Calculated properties

Within PBEsol on HSE06 geometries, a molybdenum atom occupying a gallium lattice site in beta-gallium oxide (C2/m) (charge +2, spin 1/2, on the Ga site with 6 O at a mean 2.00 Å, about Cs symmetry, nucleus: O with 1 Mo at 1.91 Å and 2 Ga at 1.93 Å, 1.91 Å from the atom with the most spin) is found to have an a<sub>iso</sub>(¹⁷O) of 2.24 MHz, a ¹⁷O anisotropic HFCC A<sub>aniso</sub> (A∥ = A<sub>iso</sub> + 2A_aniso) of 1.81 MHz, a nuclear quadrupole coupling constant of ¹⁷O of 3.54 MHz and a net unpaired spin inside the atomic Voronoi polyhedron of -0.009 electrons.